First-principles data

compound, symmetry, method, avg. NN distance at the B site (4 neighbors) [Å]
B₃PAsSb, Cm, PBEsol, 2.097
In₃BP₂As₂, Pm, PBEsol, 2.193
In₅BSbPAs₄, Pm, PBE, 2.265
In₃BAs₄, Cm, PBEsol, 2.205
BAl₅P₆, Cm, PBE, 2.118
B₄P₂AsSb, Cm, PBEsol, 2.065
InB₃Sb₄, Pm, PBE, 2.356
InBPAs, Pm, PBEsol, 2.116
In₄Ga₃BN₈, Pm, PBE, 1.752
InBN₂, Cm, PBE, 1.708
Sc₂BAl₃N₆, Cm, PBEsol, 1.811
YScB₄N₆, Cm, r2SCAN, 1.601
InBAl₂N₄, Pm, PBE, 1.712
BAl₇N₈, Cm, PBEsol, 1.703
B₃Al₃As₃Bi₂Sb, Cm, PBE, 2.334